First-principles data

Ca3SnTe4 [R-3m], temperature: 600, bands: hse06, carriers: holes, doping: 19
functional: AMSET without the carriers' screening of phonons (r2SCAN's bands fitted to HSE06's, with spin-orbit coupling)
p-type Seebeck coefficient S (10¹⁹ cm⁻³, 600 K, AMSET): 314 μV/K
AMSET-calculated p-type power factor maximized over carrier concentration at 600 K: 2.3 μW/(cm K²)
doping-optimised p-type AMSET power factor along the most favourable axis at 600 K: 4.0 μW/(cm K²)
p-type power factor anisotropy at 600 K (AMSET, best-axis peak over worst-axis value at the same doping): 295.9
maximum p-type thermoelectric figure of merit at 600 K (assumed κL): 0.11

stannite CuZn2GaSe4 [I-42m], temperature: 600, bands: hse06, carriers: holes, doping: 19
functional: AMSET without the carriers' screening of phonons (r2SCAN's bands fitted to HSE06's, without spin-orbit coupling)
p-type Seebeck coefficient S (10¹⁹ cm⁻³, 600 K, AMSET): 474 μV/K
AMSET-calculated p-type power factor maximized over carrier concentration at 600 K: 24.8 μW/(cm K²)
doping-optimised p-type AMSET power factor along the most favourable axis at 600 K: 25.4 μW/(cm K²)
p-type power factor anisotropy at 600 K (AMSET, best-axis peak over worst-axis value at the same doping): 1.1
maximum p-type thermoelectric figure of merit at 600 K (assumed κL): 0.85

SiTeS [P1̄], temperature: 600, bands: hse06, carriers: holes, doping: 19
functional: AMSET without the carriers' screening of phonons (r2SCAN's bands fitted to HSE06's, with spin-orbit coupling)
p-type Seebeck coefficient S (10¹⁹ cm⁻³, 600 K, AMSET): 515 μV/K

BiSbTeSe₂ [R3m]
functional: AMSET without the carriers' screening of phonons (r2SCAN's bands fitted to HSE06's, with spin-orbit coupling)
p-type Seebeck coefficient S (10¹⁹ cm⁻³, 600 K, AMSET): 217 μV/K
inverse hole lifetime due to polar phonons in the impurity-free crystal at 600 K: 101.9 per ps

Zn₂SiS₄ [I4̄], temperature: 600, bands: hse06, carriers: holes, doping: 19
functional: AMSET without the carriers' screening of phonons (r2SCAN's bands fitted to HSE06's, with spin-orbit coupling)
p-type Seebeck coefficient S (10¹⁹ cm⁻³, 600 K, AMSET): 489 μV/K
AMSET-calculated p-type power factor maximized over carrier concentration at 600 K: 9.5 μW/(cm K²)
doping-optimised p-type AMSET power factor along the most favourable axis at 600 K: 11.3 μW/(cm K²)
p-type power factor anisotropy at 600 K (AMSET, best-axis peak over worst-axis value at the same doping): 1.5
maximum p-type thermoelectric figure of merit at 600 K (assumed κL): 0.38

Ag2InAlSe4 [I-4], temperature: 600, bands: hse06, carriers: holes, doping: 19
functional: AMSET without the carriers' screening of phonons (r2SCAN's bands fitted to HSE06's, with spin-orbit coupling)
p-type Seebeck coefficient S (10¹⁹ cm⁻³, 600 K, AMSET): 454 μV/K
AMSET-calculated p-type power factor maximized over carrier concentration at 600 K: 8.7 μW/(cm K²)
doping-optimised p-type AMSET power factor along the most favourable axis at 600 K: 9.0 μW/(cm K²)
p-type power factor anisotropy at 600 K (AMSET, best-axis peak over worst-axis value at the same doping): 1.1
maximum p-type thermoelectric figure of merit at 600 K (assumed κL): 0.39